Simulation summary

According to PBEsol, Pb diffusion along the Σ5(310)[001] STGB in fcc Rh (remark: the same calculation in r2SCAN missed its lab check) has a substitutional Pb energy relative to the most stable Pb site there of 0.00 eV, a relative stability of the Pb_Rh–V_Rh pair (energy above the most stable Pb state there) of 0.67 eV and an energy of interstitial or interstitialcy Pb above the most favourable Pb configuration there of 1.03 eV.